Simulation summary

KCdWNbO6 (space group #216) by DFT (r2SCAN) -> mean atomic volume 12.5 Å³/atom